Calculated properties

GdAgOSe [P4/nmm], on the lattice of LaAgOSe / HLE17 / net moment 1.8 μB per atom
orthorhombic NbTiSi₄ [F222], -3.6% strain applied along the [010] axis / LDA / density of states within about 0.2 eV of the Fermi level 0.260 states/eV per atom
tetragonal Zn₅RuSc [P4/mmm], biaxial ε_∥ = -2.4%, (001) plane / r2SCAN+D3(BJ)-ATM / density of states within about 0.2 eV of the Fermi level 0.580 states/eV per atom / energy relative to the unstrained cell 5.201 meV/atom / mean in-plane stress, positive in tension -1.789 GPa
rhombohedral MoRaF₆ [R-3m], +2% (11-20) biaxial strain, out-of-plane dimension fixed / mBEEF / net moment 0.2 μB per atom